r²SCAN gives CdGePAs in I212121, No. 24 a cell volume per atom of 23.8 Å3/atom.
r²SCAN gives Hf6CoSe2 in P-62m, No. 189 a cell volume per atom of 18.6 Å3/atom.
HSE06 predicts that KIrTe2 in R-3m, No. 166 has a cell volume per atom of 28.1 Å3/atom.
r²SCAN predicts that Ru2IrO6 in P-3m1, No. 164 (under biaxial strain of -1.6% in the (0001) plane) has a cell volume per atom of 9.3 Å3/atom.
PBEsol predicts that HfNb3Co8Al4 in Pm-3m, No. 221 has a cell volume per atom of 12.9 Å3/atom.
PET-MAD-S 1.6 (machine-learned potential) predicts that Sr4Sb2S in I4/mmm has a cell volume per atom of 36.9 Å3/atom.
GAM gives HfTiMoPd in P4mm (+2.4% biaxial strain in the (001) plane) a cell volume per atom of 17.8 Å3/atom.
HSE06 predicts that AgAl3P2Se2 in P-4m2, No. 115 has a cell volume per atom of 22.6 Å3/atom.